Calculated properties

Q: What does HISS give for a Ga vacancy near the SiO2/Al0.25Ga0.75N interface, polar faces (5.8 Å into the Al0.25Ga0.75N from interface 1, the metal face, (0001), of Al0.25Ga0.75N against SiO2, site bonded to 4 N) (remark: one site in one model; a metastable level in HSE06; the defect moves or rebonds away from this site; includes a wider rearrangement of the stack; not converged with the cell's size; an unsure charge correction; a broken-symmetry spin state; the same calculation in HSE06 missed its lab check)?
A: The transition level above valence band of Al0.25Ga0.75N (+3/+1) is 1.11 eV.